Simulation summary

Within r2SCAN+D3(BJ), alpha-N (space group Pa-3) (started as P213) is found to have an energy relative to the R-3c structure of -1.72 meV/atom.